Q: What does HSE06 give for a threefold-coordinated Ge atom with one dangling bond and three O neighbours, near the interface between GeO2 and Ge(110) (2.0 Å into the amorphous GeO2 from interface 2) (remark: one site in one model; one charge is only metastable; this method missed its lab check)?
A: The transition level above valence band of Ge (+1/0) is -0.03 eV.